tetragonal In₂PBi (I4̄2d), constrained to the In₂AsBi lattice by PBEsol (remark: without LO-TO splitting) -> highest optical phonon frequency at Γ 275 cm⁻¹
trigonal MoVS₂Se₂ (P3m1), at 2 GPa by rVV10 (remark: without LO-TO splitting) -> highest optical phonon frequency at Γ 409 cm⁻¹
monoclinic BaHBrCl (Pm), at 2 GPa by HSE06 (remark: without LO-TO splitting) -> highest optical phonon frequency at Γ 4388 cm⁻¹
orthorhombic MgVO₃ (Cmcm), uniaxially strained by -2% along [001] by HSE06 (remark: without LO-TO splitting) -> highest optical phonon frequency at Γ 1020 cm⁻¹
tetragonal TaNi (P4/nmm) by r2SCAN (remark: without LO-TO splitting) -> highest optical phonon frequency at Γ 226 cm⁻¹
tetragonal CuAl (P4/mmm) by AM05 (remark: without LO-TO splitting) -> highest optical phonon frequency at Γ 269 cm⁻¹
Ag2TeI4 (I4/m), +0.8% biaxial strain in the (100) plane by r2SCAN (remark: without LO-TO splitting) -> highest optical phonon frequency at Γ 133 cm⁻¹
monoclinic TaMo₅ (P2/m), +2% strain along the [100] axis, no transverse cell relaxation by EAM (force field) (remark: without LO-TO splitting) -> highest optical phonon frequency at Γ 266 cm⁻¹
tetragonal Ni₆AlSi (P4/mmm) by r2SCAN (remark: without LO-TO splitting) -> highest optical phonon frequency at Γ 346 cm⁻¹
monoclinic ordered Sr₀.₂Ca₀.₈O (C2/m), +1.6% biaxial strain parallel to (001), zero out-of-plane strain by r2SCAN (remark: without LO-TO splitting) -> highest optical phonon frequency at Γ 467 cm⁻¹
hexagonal PbCdSSe (P6₃mc), constrained to the HgCdSSe lattice by HSE06 (remark: without LO-TO splitting) -> highest optical phonon frequency at Γ 337 cm⁻¹
HfSn3SSe7 (P3m1), -2.4% biaxial strain in the (0001) plane by r²SCAN+D3(BJ) (remark: without LO-TO splitting) -> highest optical phonon frequency at Γ 337 cm⁻¹